CdZn2STe2 (P3m1), (11-20) face, slab thickness = 8.5 Å
functional: HSE12
remark: doubtful: it includes the strain energy of another functional's geometry
surface energy: 0.30 J/m2

AgBi2S3F (P21/m), As substituting for S (6-fold site), 1 in 12
functional: DFT-LDA
substitution energy: 1.34 eV